Computed values

reaction Mo(cyclo[C(CH2)CHCHCHCHCH])(PhMe)* → Mo(PhMe)* + cyclo[C(CH2)CHCHCHCHCH]* on Mo(110) precovered with 9.1 O per nm², 1.75 nm² cell / rev-vdW-DF2 (remark: the saddle has no imaginary mode on a rigid slab; the saddle is mainly another motion than the bond's breaking) / Mo-C distance in the transition state (breaking bond) 2.70 Å / net Bader charge on the adsorbate in the transition state -0.40 e / zero-point correction to the forward barrier -0.06 eV